DFT results

Li5AgS4 (C2/m) was studied in r2SCAN meta-GGA, where its density equals 2.364 g/cm³, its mean distance to the nearest neighbour equals 2.409 Å, its lattice constant a equals 5.754 Å, its lattice constant b equals 11.78 Å, its lattice constant c equals 5.752 Å and its β of the conventional cell equals 102.5 °. When PuF3 (hexagonal, tysonite type, P-3c1) is measured, the density is 9.32 g/cm³. plutonium trifluoride (PuF3) (P63/m) was studied in DFT (PBEsol), where its density equals 8.329 g/cm³, its mean distance to the nearest neighbour equals 2.358 Å, its lattice constant a equals 6.066 Å, its lattice constant c equals 3.768 Å and its mean distance from the F site to its 3 nearest neighbours equals 2.406 Å. In2Al4N5P (P3m1) was studied in r2SCAN meta-GGA, where its density equals 4.507 g/cm³, its mean distance to the nearest neighbour equals 1.952 Å, its lattice constant a equals 3.356 Å, its lattice constant c equals 16.57 Å and its mean distance from the P site to its 4 nearest neighbours equals 2.308 Å. Within r2SCAN meta-GGA, Mg2FePtO6 (R-3) is found to have a density of 6.330 g/cm³, a mean distance to the nearest neighbour of 1.969 Å, a lattice constant a of 5.181 Å, a lattice constant c of 13.39 Å and a mean distance from the Mg site to its 3 nearest neighbours of 1.995 Å. ScNbRuIn (P4mm) was studied in r2SCAN meta-GGA, where its density equals 7.857 g/cm³, its mean distance to the nearest neighbour equals 2.805 Å, its lattice constant a equals 3.085 Å, its lattice constant c equals 7.858 Å and its mean distance from the Nb site to its 13 nearest neighbours equals 2.976 Å. Within r2SCAN meta-GGA, MnRu2Zn (R-3m) is found to have a density of 10.12 g/cm³, a mean distance to the nearest neighbour of 2.574 Å, a lattice constant a of 4.216 Å, a lattice constant c of 10.31 Å and a mean distance from the Ru site to its 8 nearest neighbours of 2.580 Å. Within r2SCAN meta-GGA, Sn2P3O10 (Cm) is found to have a density of 4.170 g/cm³, a mean distance to the nearest neighbour of 1.609 Å, a lattice constant a of 5.617 Å, a lattice constant b of 14.59 Å, a lattice constant c of 4.836 Å and a β of the conventional cell of 99.73 °. Within DFT (PBEsol), Mn3PtNi2 (Pmma) is found to have a density of 10.35 g/cm³, a mean distance to the nearest neighbour of 2.508 Å, a lattice constant a of 3.983 Å, a lattice constant b of 3.253 Å, a lattice constant c of 11.82 Å and a mean distance from the Mn site to its 12 nearest neighbours of 2.643 Å. Within r2SCAN meta-GGA, Sc3FeO6 (Cmc21) (remark: not the ground state) is found to have a density of 4.269 g/cm³, a mean distance to the nearest neighbour of 1.974 Å, a lattice constant a of 8.302 Å, a lattice constant b of 10.41 Å, a lattice constant c of 5.158 Å and a mean distance from the Sc site to its 7 nearest neighbours of 2.200 Å. Within DFT (PBEsol), MgPb2ZnS4 (I-4) (P = 3 GPa) is found to have a density of 6.067 g/cm³, a mean distance to the nearest neighbour of 2.453 Å, a shortest distance from Pb to its first shell of neighbours of 2.820 Å and a longest distance from Pb to its first shell of neighbours of 2.880 Å. Mg2RhAl (P63/mmc) was studied in r2SCAN meta-GGA, where its density equals 4.232 g/cm³, its mean distance to the nearest neighbour equals 2.677 Å, its lattice constant a equals 4.319 Å, its lattice constant c equals 8.672 Å and its mean distance from the Rh site to its 11 nearest neighbours equals 2.780 Å. When HgTe (zincblende, F-43m) is measured, the density is 8.08 g/cm³. mercuric telluride (HgTe) (P42/mnm) was studied in r2SCAN meta-GGA, where its density equals 7.248 g/cm³, its mean distance to the nearest neighbour equals 2.812 Å, its lattice constant a equals 8.038 Å, its lattice constant c equals 4.655 Å and its mean distance from the Hg site to its 4 nearest neighbours equals 2.858 Å. Ga7N5P2 (I-4m2) was studied in r2SCAN meta-GGA, where its density equals 5.405 g/cm³, its mean distance to the nearest neighbour equals 2.036 Å, its lattice constant a equals 3.396 Å, its lattice constant c equals 33.04 Å and its mean distance from the Ga site to its first shell of neighbours equals 1.999 Å. Fe5Cu3 (R-3m) was studied in DFT (PBEsol), where its density equals 8.720 g/cm³, its mean distance to the nearest neighbour equals 2.498 Å, its lattice constant a equals 4.997 Å, its lattice constant c equals 12.41 Å and its mean distance from the Fe site to its 12 nearest neighbours equals 2.510 Å. Experiment gives N2 (solid, Pa-3) a density of 1.03 g/cm³ (corrected to 0 K). N (R-3c) was studied in HSE06+D3 (remark: doubtful: the pseudopotential, basis or grid may have caused an error), where its density equals 1.106 g/cm³. Within r2SCAN meta-GGA, SnGePb4 (Cm) is found to have a density of 7.564 g/cm³, a mean distance to the nearest neighbour of 2.785 Å, a lattice constant a of 15.71 Å, a lattice constant b of 4.690 Å, a lattice constant c of 6.731 Å and a β of the conventional cell of 115.4 °. Zr2WAg (P4/mmm) was studied in r2SCAN meta-GGA, where its density equals 10.04 g/cm³, its mean distance to the nearest neighbour equals 2.905 Å, its lattice constant a equals 3.382 Å, its lattice constant c equals 6.856 Å and its mean distance from the W site to its 8 nearest neighbours equals 2.865 Å. Within DFT (PBEsol), InMnGaCl6 (P312) (ferromagnetic (10-10) sheets with alternating magnetization) is found to have a density of 3.153 g/cm³ and a mean distance to the nearest neighbour of 2.476 Å. Experimentally, CuGeO3 (Pmma) has a density of 5.11 g/cm³. copper germanate (CuGeO3) (R3c) was studied in r2SCAN meta-GGA, where its density equals 6.421 g/cm³, its mean distance to the nearest neighbour equals 1.898 Å, its lattice constant a equals 5.000 Å and its lattice constant c equals 13.20 Å. Within HSE06 hybrid DFT, Li2InGaSe2Te2 (Aem2) is found to have a density of 4.488 g/cm³, a mean distance to the nearest neighbour of 2.554 Å, a lattice constant a of 8.769 Å, a lattice constant b of 8.751 Å and a lattice constant c of 11.79 Å. Ti2As (Pnma) was studied in r2SCAN meta-GGA, where its density equals 5.913 g/cm³, its mean distance to the nearest neighbour equals 2.571 Å, its lattice constant a equals 6.628 Å, its lattice constant b equals 3.523 Å, its lattice constant c equals 8.210 Å and its mean distance from the As site to its 9 nearest neighbours equals 2.653 Å. RbAuC2 (P42/mmc) was studied in HSE06 hybrid DFT, where its density equals 4.530 g/cm³, its mean distance to the nearest neighbour equals 1.958 Å, its lattice constant a equals 5.181 Å and its lattice constant c equals 8.369 Å. Within r2SCAN meta-GGA, BaCdIn (C2/m) is found to have a density of 6.209 g/cm³, a mean distance to the nearest neighbour of 3.166 Å, a lattice constant a of 12.04 Å, a lattice constant b of 5.230 Å, a lattice constant c of 8.566 Å and a β of the conventional cell of 133.7 °. Within DFT (PBEsol), Mn4Ni5 (I4/mmm) (remark: not the ground state; doubtful) is found to have a density of 9.195 g/cm³, a mean distance to the nearest neighbour of 2.373 Å, a lattice constant a of 7.395 Å, a lattice constant c of 3.390 Å and a mean distance from the Ni site to its 8 nearest neighbours of 2.432 Å. Nb2Ni2Zn3 (C2/m) was studied in r2SCAN meta-GGA, where its density equals 8.460 g/cm³, its mean distance to the nearest neighbour equals 2.442 Å, its lattice constant a equals 8.684 Å, its lattice constant b equals 3.928 Å, its lattice constant c equals 6.184 Å and its β of the conventional cell equals 111.7 °. Within r2SCAN meta-GGA, Sr2Ir2Al7Cd (P2/m) is found to have a density of 5.784 g/cm³, a mean distance to the nearest neighbour of 2.643 Å, a lattice constant a of 7.386 Å, a lattice constant b of 4.111 Å, a lattice constant c of 8.162 Å and a β of the conventional cell of 94.21 °. LuInOSe2 (P4/nmm) was studied in DFT (PBEsol), where its density equals 7.594 g/cm³, its mean distance to the nearest neighbour equals 2.452 Å, its lattice constant a equals 3.880 Å, its lattice constant c equals 13.47 Å and its mean distance from the Lu site to its 4 nearest neighbours equals 2.215 Å. Within DFT (PBEsol), SrSn2NiF8 (P2/m) is found to have a density of 4.467 g/cm³, a mean distance to the nearest neighbour of 2.165 Å, a lattice constant a of 5.312 Å, a lattice constant b of 7.057 Å, a lattice constant c of 5.315 Å and a β of the conventional cell of 91.43 °. Within r2SCAN+D3(BJ), Bi2Sb2Se3Te3 (R3m) (R3m ordering, 0% unlike pairs) is found to have a density of 6.912 g/cm³, a mean distance to the nearest neighbour of 2.964 Å, a lattice constant a of 4.210 Å and a lattice constant c of 120.3 Å. Within r2SCAN meta-GGA, Pt2Hg3Se2Te3 (C2/m) is found to have a density of 10.43 g/cm³, a mean distance to the nearest neighbour of 2.727 Å, a lattice constant a of 14.64 Å, a lattice constant b of 3.896 Å, a lattice constant c of 10.07 Å and a β of the conventional cell of 121.8 °. Within r2SCAN+rVV10, Sn9C7 (P3m1) is found to have a density of 6.676 g/cm³, a mean distance to the nearest neighbour of 2.178 Å, a lattice constant a of 3.228 Å, a lattice constant c of 31.77 Å and a mean distance from the Sn site to its first shell of neighbours of 2.834 Å. AsH4Br (P4/nmm) was studied in HSE06+D3, where its density equals 3.163 g/cm³, its mean distance to the nearest neighbour equals 1.671 Å, its lattice constant a equals 6.166 Å, its lattice constant c equals 4.387 Å and its mean distance from the As site to its 4 nearest neighbours equals 1.498 Å.